{"formula": "marcasite-type RuP2", "sg": "Pnnm", "xc": "r2SCAN", "lattice thermal conductivity along [001] at 300 K obtained by solving the BTE with r2SCAN force constants [W/m·K]": 41.26}
{"formula": "CuBe2BS4", "sg": "I-4", "case": "temperature: 300", "xc": "r2SCAN", "lattice thermal conductivity along [001] at 300 K obtained by solving the BTE with r2SCAN force constants [W/m·K]": 20.34}
{"formula": "ZnAlAsTe", "sg": "R3m", "case": "temperature: 300", "xc": "r2SCAN+rVV10", "lattice thermal conductivity along [001] at 300 K obtained by solving the BTE with r2SCAN force constants [W/m·K]": 19.44}
{"formula": "La2Si2P5H", "sg": "P21", "case": "temperature: 300", "xc": "r2SCAN", "lattice thermal conductivity along [001] at 300 K obtained by solving the BTE with r2SCAN force constants [W/m·K]": 2.95}
{"formula": "Na2InAlSn4", "sg": "Cc", "case": "temperature: 300", "xc": "r2SCAN+rVV10", "lattice thermal conductivity along [001] at 300 K obtained by solving the BTE with r2SCAN force constants [W/m·K]": 0.56}
{"formula": "Ag2ZnPtO4", "sg": "P2/m", "case": "temperature: 300, grain: 50", "xc": "r2SCAN", "lattice thermal conductivity along [001] at 300 K obtained by solving the BTE with r2SCAN force constants [W/m·K]": 16.06, "r2SCAN lattice thermal conductivity for 50 nm grains normalized to the bulk value at 300 K [%]": 49}
{"formula": "Rb3Ba4AgHf4Nb4O24", "sg": "P-43m", "case": "temperature: 300", "xc": "r2SCAN", "lattice thermal conductivity along [001] at 300 K obtained by solving the BTE with r2SCAN force constants [W/m·K]": 3.77}
{"formula": "ThMgSbN", "sg": "P4/nmm", "case": "temperature: 300", "xc": "r2SCAN", "lattice thermal conductivity along [001] at 300 K obtained by solving the BTE with r2SCAN force constants [W/m·K]": 2.80}
{"formula": "Cs2MoSiN4", "sg": "F-43m", "case": "temperature: 300", "xc": "r2SCAN", "lattice thermal conductivity along [001] at 300 K obtained by solving the BTE with r2SCAN force constants [W/m·K]": 7.17}
{"formula": "trirutile-type Al2TeO6", "case": "temperature: 300, grain: 20", "xc": "r2SCAN", "lattice thermal conductivity along [001] at 300 K obtained by solving the BTE with r2SCAN force constants [W/m·K]": 35.70}
{"formula": "Pt3SeS2", "sg": "C2/c", "case": "temperature: 300", "xc": "r2SCAN", "lattice thermal conductivity along [001] at 300 K obtained by solving the BTE with r2SCAN force constants [W/m·K]": 40.28}
{"formula": "Sn4Se3S", "sg": "Pm", "case": "temperature: 300", "xc": "r2SCAN+rVV10", "lattice thermal conductivity along [001] at 300 K obtained by solving the BTE with r2SCAN force constants [W/m·K]": 0.82}